monoclinic C8H7KO2S [P21/c], O vacancy defect
functional: HSE06
trap level Et − Ev (+2/+1): 0.39 eV
trap depth Ec − Et (+2/+1): 3.92 eV
trap level Et − Ev (+1/0): 1.80 eV
trap depth Ec − Et (+1/0): 2.51 eV
trap level Et − Ev (0/-1): 3.63 eV
trap depth Ec − Et (0/-1): 0.68 eV

Ge2TeSe [R3m], interstitial Se
functional: HSE06
remark: further charges may be stable
trap level Et − Ev (0/-1): 0.01 eV
trap depth Ec − Et (0/-1): 0.44 eV
trap level Et − Ev (-1/-2): 0.04 eV
trap depth Ec − Et (-1/-2): 0.41 eV